DFT results

[DFT (PBEsol)] α-cristobalite SiO2(101) with a single-silanol density of 4.9 nm⁻², band of the C-H stretch of CH bonded to two C and Ru (the higher in wavenumber of 2 such; one mode per cell) at the reacting site after the step Ru(chd)(CO)3 → Ru(chd)(CO)2* + CO (chd = 1,3-cyclohexadiene), cell area 1.6 nm² (remark: the product may have lower forms): d_avg of the bonds involved in the stretching mode = 1.094 Å